| Crystal | Symmetry | Case | Theory | Remark | Result |
|---|---|---|---|---|---|
| adlayer of Cp on Rh(211) | - | cell cross-section 1.78 nm^2 | rev-vdW-DF2 | - | φ (coverage 0.6 nm⁻²) 4.74 eV; mean net charge per adsorbate from Bader analysis, coverage 0.6 per nm² -0.13 e; φ (coverage 1.1 nm⁻²) 4.41 eV; mean net charge per adsorbate from Bader analysis, coverage 1.1 per nm² -0.16 e; φ (coverage 1.7 nm⁻²) 4.18 eV; mean net charge per adsorbate from Bader analysis, coverage 1.7 per nm² -0.20 e |
| carbon-bridged OSG (SiCOH) with bridging CH2:O = 1:3 (model Si32C16O48H32) | - | one HCl molecule, static geometry at the minimum-energy site of one simulation cell, centre 2.99 Å from the closest atom of the guest-free glass, closest contact H···O = 1.77 Å | r2SCAN+rVV10 | the glass is a bond-switching model | highest harmonic vibrational wavenumber of the guest in the rigid glass 2470 1/cm; harmonic wavenumber ν̃ of the 2nd highest guest mode in a rigid glass matrix 610 1/cm; 3rd highest guest harmonic frequency in the frozen-host approximation 490 1/cm; 4th highest guest harmonic frequency in the frozen-host approximation 110 1/cm; 5th highest guest harmonic frequency in the frozen-host approximation 40 1/cm; 6th highest guest harmonic frequency in the frozen-host approximation 30 1/cm |
| gas-phase silylation SiH2Cl2 + SiH2Cl2 → SiH2ClSiHCl2 + HCl | - | - | ωB97M-V//ωB97X-D3(BJ) | - | Eckart-barrier tunneling enhancement factor at the highest saddle point at 100 °C 2.1; Eckart-barrier tunneling enhancement factor at the highest saddle point at 200 °C 1.5; Eckart-barrier tunneling enhancement factor at the highest saddle point at 300 °C 1.3; Eckart-barrier tunneling enhancement factor at the highest saddle point at 400 °C 1.2 |
| K_ad on free-standing ML 2H-MoTe2 | - | - | r2SCAN+rVV10 | depends on the cell's size; a carrier spreads over the cell; not checked against measurements | E_f(q = 0), μ_K = μ(bcc K) -0.71 eV |
| amorphous Ta2O5 with 4.7 OH per nm² | - | reaction [C2H5O]* + Hf(NMe2)4 → NMe2* + [C2H5O]Hf(NMe2)3 (Hf(NMe2)4 = tetrakis(dimethylamido)hafnium) at a full inhibitor layer of ethanol (bound by EtOH + OH* → C2H5O* + H2O; 4.7 per nm²), 1.27 nm² cell, gas at 10 Pa | transition-state theory on ωB97M-V//r2SCAN+rVV10 | not checked against measurements; from a constrained structure, not a true saddle; in the adsorbed product the ligand only bridges to the surface; one patch of a glass that a learned potential made; the products lie above the transition state; the slab has a lower form; with estimated vibrations | log10 of the rate constant of the reverse reaction in s⁻¹ at 250 °C 3.5 |
| zinc-blende AlAs | - | arsenic–aluminum divacancy, ground-state configuration in each charge state | r2SCAN meta-GGA | not checked against measurements | (0/2-) CTL above the VBM 0.91 eV; pressure coefficient of the (0/-2) charge transition level with respect to the valence band edge -81 meV/GPa; pressure coefficient of EC − ε(0/-2) 61 meV/GPa |
| the reaction Al(CH3CH(CH2)CH3)2* + IrCl(CO)3* → Al(CH3CH(CH2)CH3)2Cl* + Ir(CO)3* on Al/Ir-terminated IrAl(110) | - | - | harmonic transition-state theory on RPBE//rev-vdW-DF2 | only an estimate, as no saddle converged | log10 of the forward rate coefficient in s⁻¹ per surface site at 200 °C, for unit coverages of the reactants 13.0; log10 of the forward rate coefficient in s⁻¹ per surface site at 300 °C, for unit coverages of the reactants 13.1; log10 of the forward rate coefficient in s⁻¹ per surface site at 400 °C, for unit coverages of the reactants 13.1 |
| aqueous reaction with reactants HF and Si(OH)2(OSiH3)(CH2SiH3) and products SiH3(OH) and SiF(OH)2(CH2SiH3) | - | 1 M undissociated species in pure water, implicit solvent only | ωB97M-V/SMD//B3LYP-D4 | checked against only a few measurements; the continuum hydrates HF too weakly | ΔG_rxn at 25 °C -32.7 kJ/mol; Eel(products) − Eel(reactants) -24.3 kJ/mol |
| dissociative electron ionisation of an isolated SiF2(NCO) molecule into SiF(NCO)⁺, atomic fluorine and 2 outgoing electrons | - | - | ωB97M-V//ωB97X-D3(BJ) | not checked against measurements | 0 K thermochemical threshold energy 14.28 eV |
| AlMe2Cl adsorbate on pristine AlN(10-10) | - | molecular adsorption, coverage 1.08 nm⁻² | ωB97M-V//r2SCAN+rVV10 | not checked against measurements; at best metastable, as a reacted form is lower in r2SCAN+rVV10 | adsorption energy relative to ½ [AlMe2Cl]2 -2.82 eV |
| reaction 3 MoBr4(g) + SiCl4(g) + 8 H2(g) → Mo3Si(s) + 12 HBr(g) + 4 HCl(g) | - | - | ωB97M-V with measured sublimation enthalpies and rev-vdW-DF2's formation energy of the solid | this method missed its lab check | ΔH(298 K) of reaction 0.82 eV |
| Cu2O(100) with 5.6 bridging OH per nm² (a model of copper's native oxide) | - | reaction O-H* + MoO2Br2 → O-MoO2Br* + HBr, 1.43 nm² cell | optB88-vdW//r2SCAN+rVV10 | r2SCAN+rVV10 missed its lab check on barriers; the path was followed in a higher electronic state | ETS − E(separated reactants) -0.44 eV |
| reaction Co(tmeda)Cl* → CoCl* + tmeda* on Si-terminated CoSi2(111) | - | tmeda: tetramethylethylenediamine | RPBE//rev-vdW-DF2 | this method puts whole depositions too far uphill | reaction energy with each species adsorbed separately -0.23 eV |
| ordered Hf0.5Zr0.5O2 | Pc, no. 7 | oxygen self-interstitial, polar orthorhombic phase, Hf and Zr in alternate (001) planes, charge +1, spin 1/2, about C1 symmetry, nucleus: Zr with 7 O at 2.03 to 2.28 Å, 4.57 Å from the atom with the most spin | HSE06 hybrid DFT | this charge is never the stable one; the isotropic part lacks core polarization | Zr-91 spin-dipolar hyperfine constant A_dip (A∥ = A_iso + 2A_dip) -0.71 MHz |
| the reaction SiI3N(CH3)2* → SiI2N(CH3)2* + I* on Si-terminated tetragonal MoSi2(112) | - | - | harmonic transition-state theory on RPBE//rev-vdW-DF2 | - | log₁₀(k_−1/s⁻¹), reverse step, per site with θ = 1 for each reacting adsorbate, T = 300 °C -3.7; log10 of the reactive sticking probability at 300 °C -13.6 |
| gaseous La(SH)3 | - | name: tris(sulfanyl)lanthanum | PBE0-D3(BJ)//ωB97X-D3(BJ) | not checked against measurements | VIE 8.93 eV; adiabatic ionization energy (AIE) 8.21 eV; EA_vert 1.12 eV; adiabatic electron affinity 1.29 eV; anion vertical detachment energy 1.64 eV |